DFT results

| compound | symmetry | system | method | remark | heat of formation [eV atom⁻¹] |
|---|---|---|---|---|---|
| Ga2NP | P3m1 | - | PET-MAD-S 1.6 (machine-learned potential) | - | -0.3 |
| TaNbCN | Pmm2 | 1 + 1 superlattice | MACE-MPA-0 (machine-learned potential) | - | -0.6 |
| ordered PtGe0.5Si0.5 | Pmn21 | - | DFT-PBE | - | -0.6 |
| ordered AlAs0.5Sb0.5 | R3m | - | SevenNet-l3i5 (machine-learned potential) | - | -0.3 |
| In2AlGaAs2Bi2 | Pmm2 | 1 + 1 superlattice | PET-MAD-S 1.6 (machine-learned potential) | - | -0.2 |
| ordered K0.5Li0.5Cl0.5I0.5 | R3m | - | PET-MAD-S 1.6+D3(BJ) (machine-learned potential) | - | -1.9 |
| CaMg2Bi2 | P-3m1 | - | WC | - | -0.6 |
| ThAg2 | P6/mmm | - | DFT-PBEsol | - | -0.2 |
| ordered Hf0.5Ti0.5B | Pmc21 | - | DFT-PBE | doubtful: it includes the strain energy of another functional's geometry | -0.8 |
| Ti2CoRuPt2Cu2 | Pmmm | 1 + 1 superlattice | SevenNet-l3i5 (machine-learned potential) | - | -0.5 |
| Cs2SnPbCl6 | P4/mmm | 2 + 2 superlattice | DFT-PBEsol | - | -1.5 |
| Cu2AgIn | P4/mmm | - | DFT-r2SCAN | doubtful: it includes the strain energy of another functional's geometry | 0.0 |